Calculated properties

Ag vacancy in AgInTeSe [Cc] (in the growth that favours it most) was studied in r²SCAN+rVV10 with HSE06 band edges, where its formation energy (E_F = E_g/2) equals 0.32 eV.
Ga vacancy in AgZn2GaSe4 [Pm] (in the growth that favours it most) was studied in r²SCAN with HSE06 band edges (remark: further charges may be stable), where its formation energy (E_F = E_g/2) equals 0.61 eV.
The point defect V_Se in InGeSe [R-3m, rhombohedral] (defect formation energy minimized over growth conditions) was studied in r²SCAN+rVV10 with HSE06 band edges, where its formation energy (E_F = E_g/2) equals 1.29 eV.
The point defect C_As in luzonite-type In₃GaAs₄ [P-43m, cubic] (defect formation energy minimized over growth conditions) was studied in r²SCAN+rVV10 with HSE06 band edges, where its formation energy (E_F = E_g/2) equals 2.40 eV.
Se vacancy in LaCuSe2 [P21/c] (site 4e at 0.41 0.11 0.72, in the growth that favours it most) was studied in r²SCAN with HSE06 band edges (remark: further charges may be stable), where its formation energy (E_F = E_g/2) equals 2.88 eV.
The point defect Be_Ge in Be₂Ge₂As₃P [C2, monoclinic] (defect formation energy minimized over growth conditions) was studied in r²SCAN with HSE06 band edges (remark: further charges may be stable), where its formation energy (E_F = E_g/2) equals 0.44 eV.
Within r²SCAN with HSE06 band edges, interstitial Na in NaErS2 [R-3m] (in the growth that favours it most) is found to have a formation energy (E_F = E_g/2) of 0.11 eV.
La on Sc's site in La2ScAlO6 [P21/c] (in the growth that favours it most) was studied in r²SCAN with HSE06 band edges (remark: further charges may be stable), where its formation energy (E_F = E_g/2) equals 2.68 eV.
Within r²SCAN+rVV10 with HSE06 band edges, the point defect Sn_In in InGaAlSb₃ [Imm2, orthorhombic] (defect formation energy minimized over growth conditions) is found to have a formation energy (E_F = E_g/2) of 0.30 eV.
N on O's site in Bi2O2Se [C2/c] (in the growth that favours it most) was studied in r²SCAN+rVV10 with HSE06 band edges (remark: further charges may be stable), where its formation energy (E_F = E_g/2) equals 2.67 eV.
Within r²SCAN with HSE06 band edges, the point defect N_C in CaC₂ [I4/mmm, tetragonal] (defect formation energy minimized over growth conditions) is found to have a formation energy (E_F = E_g/2) of -1.21 eV.
Within r²SCAN with HSE06 band edges, the point defect V_Ba in BaNb₂O₄ [Pbcm, orthorhombic] (defect formation energy minimized over growth conditions) (remark: further charges may be stable) is found to have a formation energy (E_F = E_g/2) of -1.28 eV.